First-principles data

PET-OMat-S (machine-learned potential) gives In2GaSb3 in No. 44 (uniaxial strain ∥ [100]: +3.6%, transverse dimensions constant) a strain energy Es of 8.909 meV per atom and a uniaxial stress (+ tensile, − compressive) of 2.283 GPa.